formula	space group	functional	result
Sc4CP2	Pbam	r2SCAN	Sc 3d partial density of states at the Fermi level per eV per Sc atom 0.87; C 2p partial density of states at the Fermi level per eV per C atom 0.070; P 3p partial density of states at the Fermi level per eV per P atom 0.066
C16H12Cl4N2O2	C2/c	r²SCAN+rVV10	energy separation between the two highest valence bands 0.00 eV
FePdSbO6	P-31c	r²SCAN+U	net spin moment 0.0 Bohr magnetons per atom
K2PdPo2	Immm	r²SCAN+rVV10	m*_DOS (electrons) 1.5 m_0; electron effective density of states (Nc) at 300 K 4.5e+19 cm⁻³; ΔE to next CB 2.79 eV; valence-band hole effective mass 0.40 m_0; hole DOS mass m_dh 1.8 m_0; N_v at 300 K 5.9e+19 cm⁻³